Calculated properties

Calculations on the InCu₄Mn(101̄0) surface (space group P6₃mc) with RPBE (remark: on (10−10), next to Mn) yield a H₂ dissociation TS energy (RPBE) of 0.39 eV.
Calculations on the Sn₄Ru₄GdSb₂(001) surface (space group I4̄2m) with DFT-r2SCAN yield a surface energy of 1.33 J m⁻².